tetragonal YScRuAg (space group P4mm, No. 99), neutral native Y interstitial, 32-atom simulation cell, with respect to the elemental phases | r2SCAN | formation energy: 4.7 eV
tetragonal MgSc$_2$InN (space group P4/mmm, No. 123), neutral Sc antisite on the Mg site, 30-atom simulation cell, with respect to the elemental phases | BEEF-vdW (remark: doubtful: it includes the strain energy of another functional's geometry) | formation energy: -1.0 eV
trigonal InGaF$_6$ (space group P-31c, No. 163), neutral In vacancy, 48-atom simulation cell, with respect to the elemental phases | r2SCAN | formation energy: 14.4 eV
Sc2NiAl8 (space group P4/mmm), neutral Ni interstitial, 44-atom cell, from the pure elements | PET-OMat-S (machine-learned potential) | formation energy: -0.6 eV
tetragonal NpCuPO (space group P4/nmm, No. 129), neutral O vacancy, 32-atom simulation cell, with respect to the elemental phases | LDA | formation energy: 5.5 eV
SrCo4O8 (space group R-3m), neutral Co vacancy (site 1 of 2), 26-atom cell, from the pure elements | r2SCAN | formation energy: 6.2 eV
rhombohedral NaSr$_2$InBr$_6$ (space group R3, No. 146), neutral Br vacancy (site 1 of 2), 30-atom simulation cell, with respect to the elemental phases | LDA (remark: doubtful: it relaxed to a cell whose proportions differ from the given one's by over 8%) | formation energy: 4.6 eV
monoclinic Ti$_5$Ru$_8$Al$_3$ (space group P2/m, No. 10), neutral Ru antisite on the Al site (site 1 of 2), 32-atom simulation cell, with respect to the elemental phases | HSE06 (remark: doubtful: it includes the strain energy of another functional's geometry) | formation energy: 2.9 eV
triclinic Hf$_4$TaSSe$_9$ (space group P1, No. 1), neutral Se vacancy (site 9 of 9), 30-atom simulation cell, with respect to the elemental phases | HSE06+D3(BJ) (remark: doubtful: it includes the strain energy of another functional's geometry) | formation energy: 3.4 eV
Ta2Nb3C2N3 (space group P3m1), neutral Nb vacancy (site 2 of 3), 40-atom cell, from the pure elements | r²SCAN-L (remark: doubtful: it includes the strain energy of another functional's geometry) | formation energy: 3.8 eV
trigonal Ba$_2$Rh (space group P-3m1, No. 164), neutral native Rh interstitial, rhodium-rich, 36 atoms/cell | PBEsol (remark: doubtful: the cells may differ in a second way, such as a distortion that only some of them made, so their differences needn't come from the stated change) | formation energy: 0.8 eV
monoclinic KNaZn$_3$O$_4$ (space group Cm, No. 8), neutral O vacancy (next to 3 Zn), 27-atom simulation cell, with respect to the elemental phases | LAK (remark: doubtful: it includes the strain energy of another functional's geometry) | formation energy: 4.2 eV